Simulation summary

DFT-LDA predicts that Sc-substituted wurtzite AlN (41.7% of all cation sites) with substitution limited to every second c-plane cation layer (Al$_{28}$Sc$_{20}$N$_{48}$ supercell, zero stress, monodomain) has a piezoelectric charge coefficient (d33) of 27.1 pm/V, a piezoelectric charge coefficient (d31) of -10.3 pm/V, a piezoelectric charge coefficient (d15) of -3.7 pm/V and a piezoelectric strain coefficient d33,f of a laterally clamped film, along c of 11.93 pm/V. r²SCAN+rVV10 gives orthorhombic Pca2₁ ZrO$_2$ (stress-free, single domain, axis 1 the long one and 3 along the polarization as counted from fluorite) (remark: not checked against measurements) a piezoelectric charge coefficient (d33) of -2.7 pm/V, a piezoelectric charge coefficient (d31) of -2.4 pm/V, a piezoelectric charge coefficient (d32) of -3.1 pm/V, a piezoelectric charge coefficient (d15) of -2.8 pm/V, a piezoelectric charge coefficient (d24) of 8.3 pm/V and a piezoelectric strain coefficient d33,f of a laterally clamped film, along c of -4.43 pm/V. HSE predicts that polar orthorhombic (Pca21) Hf$_{0.5}$Zr$_{0.5}$O$_2$ with Ti on 3.12% of the cation sites (zero stress, single Zr$_{16}$Hf$_{15}$TiO$_{64}$ SQS, single domain, axis 1 ∥ long axis, axis 3 ∥ P (fluorite reference)) (remark: not checked against measurements) has a piezoelectric charge coefficient (d33) of -2.0 pm/V, a piezoelectric charge coefficient (d31) of -6.3 pm/V, a piezoelectric charge coefficient (d32) of -2.2 pm/V, a piezoelectric charge coefficient (d15) of -5.6 pm/V, a piezoelectric charge coefficient (d24) of 5.9 pm/V and a piezoelectric strain coefficient d33,f of a laterally clamped film, along c of -3.97 pm/V. DFT-LDA gives polar orthorhombic (Pca21) Hf0.5Zr0.5O2 with Lu on 18.8% of the cation sites and compensating vacancies on 4.69% of the O sites (stress-free, one quasi-random Hf13Zr13Lu6O61 cell, single domain, axis 1 the long one and 3 along the polarization as counted from fluorite) (remark: not checked against measurements; the polar phase is strongly distorted) a piezoelectric charge coefficient (d33) of -1.7 pm/V, a piezoelectric charge coefficient (d31) of 4.2 pm/V, a piezoelectric charge coefficient (d32) of -2.3 pm/V, a piezoelectric charge coefficient (d15) of 5.0 pm/V, a piezoelectric charge coefficient (d24) of 14.0 pm/V and a piezoelectric strain coefficient d33,f of a laterally clamped film, along c of -1.19 pm/V.